| Compound | System | Theory | Remark | Result |
|---|---|---|---|---|
| a-SiO₂ (4.1 OH/nm²) | reaction O-H* + AlMe3 → O-AlMe2* + CH4 (AlMe3 = trimethylaluminium) at a full inhibitor layer of (dimethylamino)trimethylsilane (bound by SiMe3(NMe2) + H* → SiC3H9* + C2H7N; 2.8 per nm²), 1.45 nm² surface unit cell | r2SCAN+rVV10 | one patch of a glass that a learned potential made; the slab has a lower form | Bader charge of the reacting O atom at the transition state -1.55 e; Bader charge of the reacting H atom at the transition state 0.52 e; Bader charge of the reacting Al atom at the transition state 2.41 e; Bader charge of the reacting C atom at the transition state -0.70 e |
| a-Al₂O₃ (7.2 OH/nm²) | reaction HBpin → B(pin)* + H* (HBpin = pinacolborane), 1.11 nm² surface unit cell | r2SCAN+rVV10 | one patch of a glass that a learned potential made; the slab has a lower form | Bader charge of the reacting O atom at the transition state -1.73 e; Bader charge of the reacting Al atom at the transition state 2.54 e; Bader charge of the reacting B atom at the transition state 2.40 e; Bader charge of the reacting H atom at the transition state -0.73 e |
| a-HfO₂ (6.7 OH/nm²) | reaction Hf(NMe2)4 → HfC8H24N4(H)* (in which the surface's O-H bond parts, with what it took from the surface in brackets; Hf(NMe2)4 = tetrakis(dimethylamido)hafnium) at a full inhibitor layer of 2,2,6,6-tetramethyl-3,5-heptanedione (enol) (bound by Hthd + OH* → C11H19O2* + H2O; 1.7 per nm²), 1.19 nm² surface unit cell | r2SCAN+rVV10 | one patch of a glass that a learned potential made | Bader charge of the reacting O atom at the transition state -1.34 e; Bader charge of the reacting H atom at the transition state 0.56 e; Bader charge of the reacting N atom at the transition state -1.21 e |
| hydroxylated ZrO₂(1̄11) in the monoclinic phase, with 4.5 bridging OH/nm² | reaction Ru(tmm)(CO)3 → Ru(tmm)(CO)2* + CO (Ru(tmm)(CO)3 = tricarbonyl(trimethylenemethane)ruthenium) at a full inhibitor layer of bis(dimethylamino)dimethylsilane (bound by SiMe2(NMe2)2 + H* → SiC4H12N* + C2H7N; 2.3 per nm²), less one molecule per cell,, 1.33 nm² surface unit cell | r2SCAN+rVV10 | an unconfirmed saddle | Bader charge of the reacting O atom at the transition state -1.22 e; Bader charge of the reacting Ru atom at the transition state 0.93 e; Bader charge of the reacting C atom at the transition state 1.11 e |